First-principles data

Q: What does ωB97M-V/SMD//B3LYP-D4 with no outer waters give for the water-solvated [Zr(CHO2)(OH)3(H2O)2] complex (distorted octahedral, singlet, ligand bound by 1 carboxyl O; ligand, in any protonation state: formate)?
A: The Zr–O(carboxy) WBI is 0.44, the smallest WBI between Zr and coordinated OH⁻ is 0.86, the highest Wiberg bond index (WBI) between Zr and a hydroxide ligand is 0.90, the lowest Zr–H2O bond order (Wiberg) is 0.27 and the highest WBI among the Zr–H2O bonds is 0.31.